Computed values

We ran r2SCAN meta-GGA on NaCaNi4In4 (P-1) and found that its Ca–neighbour distance averaged over the 14 closest atoms is 3.310 Å.

We ran DFT (PBEsol) on monoclinic Ca3PbAg4Bi4 (No. 8) and found that its Ca–neighbour distance averaged over the 14 closest atoms is 3.466 Å and its Pb–neighbour distance averaged over the 14 closest atoms is 3.474 Å.